DFT results

In3GaPSb3 in R3m, (11-20) surface, 6.6 Å film
functional: r2SCAN meta-GGA
specific surface energy: 0.50 J m⁻²

NiRhLaP₂(100) slab in No. 129, 10.2 Å thick film
functional: HISS
remark: doubtful: it includes the strain energy of another functional's geometry
specific surface energy: 1.07 J m⁻²

Ca2Au3Zn6 in P-62m, (10-10) surface, 6.6 Å film
functional: HSE06 hybrid DFT
remark: doubtful: it includes the strain energy of another functional's geometry
specific surface energy: 0.93 J m⁻²

RuWTa₄(110) slab in No. 123, 6.8 Å thick film
functional: HSE06 hybrid DFT
remark: doubtful: it includes the strain energy of another functional's geometry
specific surface energy: 3.15 J m⁻²

SrLa4Te5 in I4/mmm, (100) surface, 9.1 Å film
functional: HSEsol
remark: doubtful: it includes the strain energy of another functional's geometry
specific surface energy: 0.77 J m⁻²

W₂Ti₂C₃(010) slab in No. 12, 7.6 Å thick film
functional: r2SCAN meta-GGA
specific surface energy: 3.44 J m⁻²

WPt2Cu in P4/mmm, (110) surface, 5.9 Å film
functional: DFT (PBEsol)
specific surface energy: 2.71 J m⁻²

tungsten diarsenide(010) slab in No. 12, 9.9 Å thick film
functional: PET-MAD-S 1.6 (machine-learned potential)
specific surface energy: 1.54 J m⁻²

LaAuAgGe2 in I-4m2, (100) surface, 4.4 Å film
functional: r²SCAN+SOC
remark: doubtful: it includes the strain energy of another functional's geometry
specific surface energy: 1.07 J m⁻²

Sc3ZnN in Cmcm, (110) surface, 9.4 Å film
functional: HISS
remark: doubtful: it includes the strain energy of another functional's geometry
specific surface energy: 1.46 J m⁻²

BiCuCa(001) slab in No. 129, 13.8 Å thick film
functional: DFT (PBEsol)
specific surface energy: 0.38 J m⁻²

MoZnN₂(112̄0) slab in No. 194, 4.3 Å thick film
functional: DFT-LDA
remark: doubtful: it includes the strain energy of another functional's geometry
specific surface energy: 2.95 J m⁻²

HgIn2PbCl4 in C2/m, (010) surface, 10.8 Å film
functional: r2SCAN meta-GGA
specific surface energy: 0.20 J m⁻²

NiSnBi in R-3m, (11-20) surface, 6.4 Å film
functional: DFT (PBEsol)
specific surface energy: 0.79 J m⁻²

SnCu₂Sc₂(110) slab in No. 65, 11.8 Å thick film
functional: DFT-LDA
remark: doubtful: it includes the strain energy of another functional's geometry
specific surface energy: 1.64 J m⁻²

RhYSb(110) slab in No. 216, 9.1 Å thick film
functional: r2SCAN meta-GGA
specific surface energy: 1.10 J m⁻²